PBE+U run on Li2Mn2Si2O7 in Ama2 finished: lattice constant a = 13.38 Å, lattice constant b = 8.600 Å, lattice constant c = 5.089 Å